| formula | space group | case | theory | remark | result |
|---|---|---|---|---|---|
| SiBiTe3 | P-31m | - | r2SCAN+rVV10 | - | direction-averaged hole mass m$_{h}$ (harmonic mean) 0.678 m_e |
| AgHS | Aem2 | sheet, 1 layer | r2SCAN+D3(BJ) | - | direction-averaged hole mass m$_{h}$ (harmonic mean) 0.463 m_e |
| monoclinic SrGeN$_{2}$ | P2$_{1}$/c, No. 14 | - | optB88-vdW | doubtful | direction-averaged hole mass m$_{h}$ (harmonic mean) 1.985 m_e |
| triclinic Rb$_{2}$Pt$_{4}$Se$_{3}$S$_{3}$ | P1, No. 1 | - | r2SCAN | doubtful | direction-averaged hole mass m$_{h}$ (harmonic mean) 1.347 m_e |
| RbCrSe2 | P-3m1 | - | mBEEF | - | direction-averaged hole mass m$_{h}$ (harmonic mean) 0.673 m_e; maximum site-projected spin moment 3.250 Bohr magnetons |
| NaLi3N12 | C2/m | - | r2SCAN | - | direction-averaged hole mass m$_{h}$ (harmonic mean) 1.955 m_e; LiN$_{3}$–NaN$_{3}$ mixing energy (C2/m endmembers as reference) 11.66 meV atom⁻¹ |
| rhombohedral LaH$_{2}$I | R$\bar{3}$m, No. 166 | sheet, 2 ML | LDA | - | direction-averaged hole mass m$_{h}$ (harmonic mean) 1.075 m_e |
| monoclinic Sb$_{2}$Si$_{2}$O$_{7}$ | C2/m, No. 12 | - | PBEsol | doubtful: it relaxed to a cell whose proportions differ from the given one's by over 8% | direction-averaged hole mass m$_{h}$ (harmonic mean) 1.083 m_e; highest zone-center phonon frequency of the computed cell 1039 1/cm |
| K2HF | R-3m | - | r2SCAN+D4 | - | direction-averaged hole mass m$_{h}$ (harmonic mean) 4.354 m_e |
| monoclinic Li$_{2}$Al$_{2}$SeTe$_{3}$ | C2, No. 5 | - | HSE06 | - | direction-averaged hole mass m$_{h}$ (harmonic mean) 0.494 m_e |
| trigonal NaLiBe$_{2}$As$_{2}$ | P$\bar{3}$m1, No. 164 | - | PBEsol | - | direction-averaged hole mass m$_{h}$ (harmonic mean) 0.352 m_e; G$_{VRH}$ 36.64 GPa; Hill-averaged Young's modulus 87.65 GPa; c$_{11}$ 174.6 GPa; c$_{12}$ 40.81 GPa |
| monoclinic Br$_{2}$ICl | C2/m, No. 12 | - | r2SCAN+D3(BJ) | - | direction-averaged hole mass m$_{h}$ (harmonic mean) 1.313 m_e; G$_{VRH}$ 5.35 GPa; Hill-averaged Young's modulus 13.84 GPa; BrCl–BrI mixing energy (Cmcm endmembers as reference) -19.05 meV atom⁻¹; Poisson's ratio (Voigt–Reuss–Hill average) 0.294 |
| orthorhombic Hf$_{5}$Zr$_{3}$N$_{8}$O$_{4}$ | Imm2, No. 44 | - | MS-B86bl | doubtful | direction-averaged hole mass m$_{h}$ (harmonic mean) 0.567 m_e |
| ZnCd3Hg2O6 | Cm | - | HSE06 | doubtful | direction-averaged hole mass m$_{h}$ (harmonic mean) 1.046 m_e |
| monoclinic SnWMoS$_{6}$ | Cm, No. 8 | - | SOGGA | doubtful | direction-averaged hole mass m$_{h}$ (harmonic mean) 3.613 m_e |
| CaMg5Se6 | C2/m | - | r2SCAN | - | direction-averaged hole mass m$_{h}$ (harmonic mean) 0.415 m_e |
| SrMg2Zn2O5 | C2/m | - | r2SCAN | doubtful | direction-averaged hole mass m$_{h}$ (harmonic mean) 1.090 m_e |
| tetragonal Cs$_{2}$CdF$_{4}$ | I4/mmm, No. 139 | - | PBEsol | doubtful | direction-averaged hole mass m$_{h}$ (harmonic mean) 1.050 m_e |
| monoclinic Sn$_{4}$PtS$_{3}$Se$_{7}$ | Cm, No. 8 | - | r2SCAN+rVV10 | doubtful: differences from other cells or methods may come from unequal k-meshes, smearings or other settings | direction-averaged hole mass m$_{h}$ (harmonic mean) 0.652 m_e |
| orthorhombic MgZnSe$_{2}$ | Pmc2$_{1}$, No. 26 | - | WC | - | direction-averaged hole mass m$_{h}$ (harmonic mean) 0.354 m_e |
| BeHgZn3Te5 | Imm2 | - | PBEsol | - | direction-averaged hole mass m$_{h}$ (harmonic mean) 0.183 m_e; G$_{VRH}$ 23.35 GPa; Hill-averaged Young's modulus 60.67 GPa; Poisson's ratio (Voigt–Reuss–Hill average) 0.299; polycrystalline longitudinal elastic wave velocity v$_{l}$ 3.627 km s⁻¹ |
| rhombohedral Rh$_{4}$Bi$_{3}$PS$_{4}$ | R3, No. 146 | - | WC | - | direction-averaged hole mass m$_{h}$ (harmonic mean) 0.393 m_e; median optical transition energy E$_{med}$ 2.082 eV |
| K2NaH3Cl6 | C2/m | - | PBEsol | doubtful | direction-averaged hole mass m$_{h}$ (harmonic mean) 1.718 m_e |
| tetragonal ZnCdSi$_{2}$As$_{4}$ | I$\bar{4}$, No. 82 | - | r2SCAN | - | direction-averaged hole mass m$_{h}$ (harmonic mean) 0.203 m_e; ZnSiAs$_{2}$–CdSiAs$_{2}$ mixing energy (I$\bar{4}$2d endmembers as reference) 11.84 meV atom⁻¹ |
| tetragonal Ba$_{2}$Pb$_{4}$HfO$_{8}$ | I4/mmm, No. 139 | - | r2SCAN | - | direction-averaged hole mass m$_{h}$ (harmonic mean) 0.372 m_e |
| Ge2SSe | Pmc21 | sheet, 3 layers | rev-vdW-DF2 | - | direction-averaged hole mass m$_{h}$ (harmonic mean) 0.426 m_e |
| MgS | Cmc21 | - | r2SCAN | - | direction-averaged hole mass m$_{h}$ (harmonic mean) 0.750 m_e; G$_{VRH}$ 21.11 GPa; Hill-averaged Young's modulus 56.77 GPa; Poisson's ratio (Voigt–Reuss–Hill average) 0.345; polycrystalline longitudinal elastic wave velocity v$_{l}$ 6.553 km s⁻¹; v$_{t}$ (polycrystal) 3.191 km s⁻¹ |
| RbAg3Se2 | P-3m1 | - | PBEsol | - | direction-averaged hole mass m$_{h}$ (harmonic mean) 0.499 m_e; G$_{VRH}$ 8.24 GPa; Hill-averaged Young's modulus 20.53 GPa; c$_{11}$ 37.19 GPa; c$_{12}$ 13.63 GPa; c$_{13}$ 9.68 GPa |
| rhombohedral CaLaAsSe | R3m, No. 160 | - | BEEF-vdW | - | direction-averaged hole mass m$_{h}$ (harmonic mean) 0.643 m_e |
| At2Br | C2 | sheet, 3 layers | HSE06+D3(BJ) | doubtful | direction-averaged hole mass m$_{h}$ (harmonic mean) 1.105 m_e |
| BaSr3Sn2Te6 | P1 | - | SOGGA | doubtful | direction-averaged hole mass m$_{h}$ (harmonic mean) 0.694 m_e |
| monoclinic LiCrBr$_{4}$ | P2/m, No. 10 | - | TASK | doubtful | direction-averaged hole mass m$_{h}$ (harmonic mean) 1.328 m_e |